DFT results

| formula | case | theory | remark | ¹⁷O quadrupolar coupling constant C_Q [MHz] |
|---|---|---|---|---|
| amorphous In-Ga-O with In:Ga = 2:1 | O atom (bonded to 2 In and 1 Ga at 1.80 to 2.17 Å), sample 7, generated by quenching, no defect introduced | LAK on r2SCAN geometries | such values missed their lab check; a learned potential made the glass | 4.99 |